{"compound": "CaCu5-type Cu5Y", "system": "r2SCAN structure", "method": "LAK + Boltzmann transport with a constant mean free path", "remark": "the same calculation in r2SCAN missed its lab check; so anisotropic that a polycrystal's value can lie far from the mean", "apparent carrier density from the size of the mean Hall coefficient at 295 K [×10²² cm⁻³]": 4.31, "Hall mobility at 295 K per nm of mean free path [cm²/(V s)]": 1.51}
{"compound": "D019 Cd3Mg", "system": "r2SCAN structure", "method": "PBEsol + Boltzmann transport with a constant mean free path", "remark": "the same calculation in r2SCAN missed its lab check", "apparent carrier density from the size of the mean Hall coefficient at 295 K [×10²² cm⁻³]": 6.93, "Hall mobility at 295 K per nm of mean free path [cm²/(V s)]": 0.769}
{"compound": "ZrAl3-type InPd3", "system": "r2SCAN structure", "method": "r²SCAN + Boltzmann transport with a constant mean free path", "remark": "this method missed its lab check", "apparent carrier density from the size of the mean Hall coefficient at 295 K [×10²² cm⁻³]": 0.633, "Hall mobility at 295 K per nm of mean free path [cm²/(V s)]": 3.17}
{"compound": "r-Al2Ti", "system": "r2SCAN structure", "method": "PBEsol + Boltzmann transport with a constant mean free path", "remark": "the same calculation in r2SCAN missed its lab check; so anisotropic that a polycrystal's value can lie far from the mean", "apparent carrier density from the size of the mean Hall coefficient at 295 K [×10²² cm⁻³]": 3.07, "Hall mobility at 295 K per nm of mean free path [cm²/(V s)]": 0.985}
{"compound": "Sn3PtBa", "space_group": "I4mm, no. 107", "system": "r2SCAN structure", "method": "PBEsol + Boltzmann transport with a constant mean free path", "remark": "the same calculation in r2SCAN missed its lab check", "apparent carrier density from the size of the mean Hall coefficient at 295 K [×10²² cm⁻³]": 2.15, "Hall mobility at 295 K per nm of mean free path [cm²/(V s)]": 1.38}
{"compound": "Sn2ZnLu", "space_group": "P4/nmm, no. 129", "system": "r2SCAN structure", "method": "r²SCAN + Boltzmann transport with a constant mean free path", "remark": "this method missed its lab check", "apparent carrier density from the size of the mean Hall coefficient at 295 K [×10²² cm⁻³]": 2.29, "Hall mobility at 295 K per nm of mean free path [cm²/(V s)]": 1.92}
{"compound": "L21 InNi2Sc", "system": "r2SCAN structure", "method": "HSE06 + Boltzmann transport with a constant mean free path", "remark": "the same calculation in r2SCAN missed its lab check", "apparent carrier density from the size of the mean Hall coefficient at 295 K [×10²² cm⁻³]": 7.08, "Hall mobility at 295 K per nm of mean free path [cm²/(V s)]": 0.972}
{"compound": "NiNbAs", "space_group": "Pnma, no. 62", "system": "r2SCAN structure, axes b < a < c", "method": "r²SCAN+SOC + Boltzmann transport with a constant mean free path", "remark": "the same calculation in r2SCAN missed its lab check", "apparent carrier density from the size of the mean Hall coefficient at 295 K [×10²² cm⁻³]": 0.368, "Hall mobility at 295 K per nm of mean free path [cm²/(V s)]": 3.41}
{"compound": "Rh3YSi2", "space_group": "P6/mmm, no. 191", "system": "r2SCAN structure", "method": "PBEsol + Boltzmann transport with a constant mean free path", "remark": "the same calculation in r2SCAN missed its lab check; so anisotropic that a polycrystal's value can lie far from the mean", "apparent carrier density from the size of the mean Hall coefficient at 295 K [×10²² cm⁻³]": 1.50, "Hall mobility at 295 K per nm of mean free path [cm²/(V s)]": 2.43}
{"compound": "Zr3As2", "space_group": "Pnma, no. 62", "system": "r2SCAN structure, axes b < c < a", "method": "PBEsol + Boltzmann transport with a constant mean free path", "remark": "the same calculation in r2SCAN missed its lab check", "apparent carrier density from the size of the mean Hall coefficient at 295 K [×10²² cm⁻³]": 1.92, "Hall mobility at 295 K per nm of mean free path [cm²/(V s)]": 1.09}
{"compound": "Cu4Zr3Si6", "space_group": "I4/mmm, no. 139", "system": "r2SCAN structure", "method": "PBEsol + Boltzmann transport with a constant mean free path", "remark": "the same calculation in r2SCAN missed its lab check; so anisotropic that a polycrystal's value can lie far from the mean", "apparent carrier density from the size of the mean Hall coefficient at 295 K [×10²² cm⁻³]": 3.11, "Hall mobility at 295 K per nm of mean free path [cm²/(V s)]": 0.836}
{"compound": "CdMg", "space_group": "Pmma, no. 51", "system": "r2SCAN structure, axes b < a < c", "method": "PBEsol + Boltzmann transport with a constant mean free path", "remark": "the same calculation in r2SCAN missed its lab check", "apparent carrier density from the size of the mean Hall coefficient at 295 K [×10²² cm⁻³]": 4.73, "Hall mobility at 295 K per nm of mean free path [cm²/(V s)]": 1.11}
{"compound": "Zn7Mo", "space_group": "Fm-3m, no. 225", "system": "r2SCAN structure", "method": "LAK + Boltzmann transport with a constant mean free path", "remark": "the same calculation in r2SCAN missed its lab check", "apparent carrier density from the size of the mean Hall coefficient at 295 K [×10²² cm⁻³]": 2.41, "Hall mobility at 295 K per nm of mean free path [cm²/(V s)]": 1.67}
{"compound": "Pt5SiSb", "space_group": "P4/mmm, no. 123", "system": "r2SCAN structure", "method": "PBEsol + Boltzmann transport with a constant mean free path", "remark": "the same calculation in r2SCAN missed its lab check", "apparent carrier density from the size of the mean Hall coefficient at 295 K [×10²² cm⁻³]": 2.75, "Hall mobility at 295 K per nm of mean free path [cm²/(V s)]": 1.35}
{"compound": "Lu7Te", "space_group": "Cmcm, no. 63", "system": "r2SCAN structure, axes a < b < c", "method": "LAK + Boltzmann transport with a constant mean free path", "remark": "the same calculation in r2SCAN missed its lab check; a lower, magnetic state may exist; so anisotropic that a polycrystal's value can lie far from the mean", "apparent carrier density from the size of the mean Hall coefficient at 295 K [×10²² cm⁻³]": 2.13, "Hall mobility at 295 K per nm of mean free path [cm²/(V s)]": 1.09}
{"compound": "InAg2Mg", "space_group": "Fm-3m, no. 225", "system": "r2SCAN structure", "method": "LAK + Boltzmann transport with a constant mean free path", "remark": "the same calculation in r2SCAN missed its lab check; the lattice has imaginary phonons at 295 K in one or more functionals", "apparent carrier density from the size of the mean Hall coefficient at 295 K [×10²² cm⁻³]": 2.55, "Hall mobility at 295 K per nm of mean free path [cm²/(V s)]": 2.00}